At the r²SCAN on HSE06 geometries level, the Zn self-interstitial neighboring N on the O site in wurtzite zinc monoxide (charge +2, spin 1/2, about C1 symmetry, nucleus: Zn with 3 O at 1.91 to 2.00 Å and 1 N at 2.20 Å, 2.2 Å from the atom with the most spin) shows an eQV_zz/h (⁶⁷Zn) of 29.1 MHz and a Voronoi spin population of the atom of 0.028 electrons.